First-principles data

| formula | symmetry | theory | largest local moment [μB] | magnetic polarization J [T] | energy gain of the FM state over the most stable alternative spin configuration [meV per magnetic atom] | measured |
|---|---|---|---|---|---|---|
| CrF3 (chromium(III) fluoride) | No. 167 | r2SCAN+U | 2.40 | 0.00 | -7 | ordered moment 3 μB (for Cr, 4.2 K) |